Simulation summary

[r2SCAN+rVV10] Rb2PaI5F [I4mm]: me* (DOS) = 12 m0, CB effective density of states at room temperature = 9.8e+20 cm^-3, separation between the lowest conduction band and the next one of the same spin = 0.00 eV, mh* (DOS) = 20 m0, effective valence band density of states (300 K) = 2.3e+21 cm^-3, separation of the two highest valence bands in the VBM spin channel = 1.48 eV
[DFT-r2SCAN] monoclinic Gd2O3 [C2/m]: me* (DOS) = 1.4 m0, CB effective density of states at room temperature = 4.3e+19 cm^-3, separation between the lowest conduction band and the next one of the same spin = 0.28 eV, hole eff. mass = 3.0 m0, mh* (DOS) = 5.0 m0, effective valence band density of states (300 K) = 2.8e+20 cm^-3
[r2SCAN+U] triclinic Fe3Pa(BO3)4 [P1]: me* (DOS) = 18 m0, CB effective density of states at room temperature = 2e+21 cm^-3, separation between the lowest conduction band and the next one of the same spin = 0.00 eV, spin splitting between the conduction band edges = 0.04 eV, mh* (DOS) = 20 m0, effective valence band density of states (300 K) = 2.2e+21 cm^-3
[DFT-r2SCAN] triclinic K7(P6O18)(NO3)·H2O [P1]: me* (DOS) = 22 m0, CB effective density of states at room temperature = 2.6e+21 cm^-3, CB1–CB2 separation = 1.43 eV, mh* (DOS) = 18 m0, effective valence band density of states (300 K) = 2e+21 cm^-3, energy spacing of the two uppermost valence bands = 0.29 eV
[DFT-r2SCAN] tetragonal Na2CaHfH8 [I-4]: me* (DOS) = 1.0 m0, CB effective density of states at room temperature = 2.6e+19 cm^-3, CB1–CB2 separation = 1.63 eV, hole eff. mass = 3.5 m0, mh* (DOS) = 7.5 m0, effective valence band density of states (300 K) = 5.1e+20 cm^-3
[r2SCAN+U+rVV10] trigonal TaVI6 [P-31m]: me* (DOS) = 5.5 m0, CB effective density of states at room temperature = 3.3e+20 cm^-3, separation between the lowest conduction band and the next one of the same spin = 0.00 eV, spin splitting between the conduction band edges = 0.27 eV, hole eff. mass = 1.1 m0, mh* (DOS) = 1.3 m0
[DFT-r2SCAN] FrY(SeO4)2 [P-3]: me* (DOS) = 0.59 m0, CB effective density of states at room temperature = 1.2e+19 cm^-3, CB1–CB2 separation = 1.10 eV, hole eff. mass = 11 m0, mh* (DOS) = 17 m0, effective valence band density of states (300 K) = 1.8e+21 cm^-3
[r2SCAN+rVV10] monoclinic K2NpPuTe4 [P2/m]: me* (DOS) = 5.3 m0, CB effective density of states at room temperature = 3e+20 cm^-3, separation between the lowest conduction band and the next one of the same spin = 0.00 eV, spin splitting between the conduction band edges = 1.22 eV, hole eff. mass = 0.94 m0, mh* (DOS) = 1.6 m0
[DFT-r2SCAN] monoclinic Rb3NpO4 [P2/c]: me* (DOS) = 12 m0, CB effective density of states at room temperature = 1e+21 cm^-3, separation between the lowest conduction band and the next one of the same spin = 0.00 eV, spin splitting between the conduction band edges = 0.50 eV, hole eff. mass = 18 m0, mh* (DOS) = 9.5 m0
[r2SCAN+U] rhombohedral TiVMo2O6 [R3]: me* (DOS) = 12 m0, CB effective density of states at room temperature = 1.1e+21 cm^-3, separation between the lowest conduction band and the next one of the same spin = 0.04 eV, spin splitting between the conduction band edges = 0.21 eV, hole eff. mass = 5.1 m0, mh* (DOS) = 3.7 m0
[r2SCAN+rVV10] rhombohedral SrReCl6 [R-3]: me* (DOS) = 5.5 m0, CB effective density of states at room temperature = 3.3e+20 cm^-3, separation between the lowest conduction band and the next one of the same spin = 0.01 eV, hole eff. mass = 4.6 m0, mh* (DOS) = 4.7 m0, effective valence band density of states (300 K) = 2.5e+20 cm^-3
[r2SCAN+rVV10] monoclinic C2H10Cl2N2 [P21/c]: me* (DOS) = 1.2 m0, CB effective density of states at room temperature = 3.4e+19 cm^-3, CB1–CB2 separation = 0.52 eV, hole eff. mass = 1.7 m0, mh* (DOS) = 1.8 m0, effective valence band density of states (300 K) = 6.1e+19 cm^-3